Calculations on the reaction SiH4(g) → SiH3* + H* (dissociative adsorption) at the two atoms of one dimer (bare Si and bare Si) on clean Si(001)-(2×1) with one Sn substituted at the closest like top-layer site that is not bonded to the reaction site (in-plane supercell area 2.36 nm²) with transition-state theory on rev-vdW-DF2//r²SCAN+rVV10 (remark: r2SCAN+rVV10 missed its lab check on barriers) yield a log10 of the number of barrier crossings per second per free site from the gas at 1 Torr, 400 °C of 2.5, a log10 of the number of barrier crossings per second per free site from the gas at 1 Torr, 600 °C of 2.6, a log10 of the number of barrier crossings per second per free site from the gas at 1 Torr, 800 °C of 2.8, a log10 of the number of barrier crossings per second per free site from the gas at 1 Torr, 1000 °C of 2.9, a log10 k_ads→TS (k in s⁻¹) at 400 °C of 9.7 and a log10 k_ads→TS (k in s⁻¹) at 600 °C of 10.2.

With transition-state theory on rev-vdW-DF2//r²SCAN+rVV10, we obtain for the reaction C2H2(g) → C2H2* (addition to dangling bonds; one C atom bonds to each site) at two top atoms that surface each other across a trough (bare Ge and bare Ge) on otherwise H-terminated Si(110) (in-plane supercell area 1.25 nm²) (remark: r2SCAN+rVV10 missed its lab check on barriers; a lower path may exist) a log10 of the number of barrier crossings per second per free site from the gas at 1 Torr, 400 °C of 4.4, a log10 of the number of barrier crossings per second per free site from the gas at 1 Torr, 600 °C of 4.4, a log10 of the number of barrier crossings per second per free site from the gas at 1 Torr, 800 °C of 4.4 and a log10 of the number of barrier crossings per second per free site from the gas at 1 Torr, 1000 °C of 4.5.